Within EAM (force field), a (010)-oriented surface of Ta₅Pt [Cmmm, #65] (t_film = 20.2 Å) is found to have a surface energy of 2.09 J/m². Within DFT-HSE06, Mn substituting for Cu (site 2 of 2) in Y2Cu2Te [P-6m2] (25% Mn) (remark: doubtful) is found to have a net spin moment of the cell of 3.656 μB. K₂Na₂PdPtAs₄ [C2/m, #12] was studied in vdW-DF2 (remark: doubtful: the k-points may have missed a band edge, or a crossing of bands), where its calculated band gap equals 0.48 eV. Ti₂Si [I4/mcm, #140] was studied in optB88-vdW, where its calculated band gap equals 0.00 eV. Within DFT-r2SCAN, Ge₆SiC [R3m, #160] is found to have a calculated band gap of 0.00 eV. Cs₂SbOF₅ [I4mm, #107] was studied in HISS, where its mean electron mass equals 0.67 electron masses. Within DFT-HSE06, a (110)-oriented surface of Ta₄WCr [P4/mmm, #123] (t_film = 4.5 Å) (remark: doubtful) is found to have a density of states within about 0.2 eV of the Fermi level of 0.750 states/eV per atom. Within DFT (LDA), a (010)-oriented surface of CsRbO₂Cl [Cm, #8] (t_film = 4.9 Å) is found to have a density of states within about 0.2 eV of the Fermi level of 2.034 states/eV per atom. Within HSE06+D3(BJ), a neutral S vacancy (site 2 of 3) in HfZrS3Te [P-3m1] (36-atom cell) is found to have a density of states within about 0.4 eV of the Fermi level of 0.298 states/eV per atom. A neutral Li interstitial defect in ZrSnS₃Te [P3m1, #156] (24-atom host supercell) was studied in r2SCAN+D3(BJ), where its density of states within about 0.4 eV of the Fermi level equals 0.246 states/eV per atom. Within SevenNet-l3i5 (machine-learned potential), a (112̄0)-oriented surface of BaMnWO₆ [P312, #149] (t_film = 7.6 Å) is found to have a surface energy of 0.84 J/m². Within MACE-MPA-0 (machine-learned potential), Sc₄Rh₂CuZn [R3̄m, #166] is found to have a lowest optical phonon at the zone centre (negative if imaginary) of 67.19 cm⁻¹.